DFT results

We ran hybrid DFT (HSE06) on V_O near the amorphous-Al2O3/ZnO(11-20) interface (z = 0.5 Å into ZnO, with z = 0 at interface 1) (remark: one site in one model; shallow levels aren't counted) and found that its stable charge with the Fermi level at the VBM of ZnO is 2 e and its stable charge with the Fermi level at the CBM of ZnO is 0.00 e.